Simulation summary

Q: What does RPBE//rev-vdW-DF2 give for the reaction CoH(PF3)4* → Co(PF3)4* + H* on Si-terminated CoSi2(111) precovered with 6.1 Co per nm² (1.49 nm² cell) (remark: the barrier may be far too high, as the path may not begin at the reactant's lowest pose; the program warned about an electronic state; only an estimate, as no saddle converged)?
A: The transition-state energy relative to the gas-phase reactant is 1.61 eV.